DFT results

formula; case; theory; remark; energy (enthalpy) relative to AbBcA BaCcB stacking [meV per unit cell]; interlayer spacing between the facing atomic planes [Å]
bilayer of α-In2Se3-type In2S3 (fourfold side up) on α-In2Se3-type In2S3 (fourfold side down) in AbBcA AcBbA stacking; vertical pressure Pz = 2 GPa, site labels in bottom-up order, uppercase anions; rev-vdW-DF2; "not checked against measurements; a layer's own planes slip at some shifts, so it may keep its form only by symmetry"; 225.29; 3.377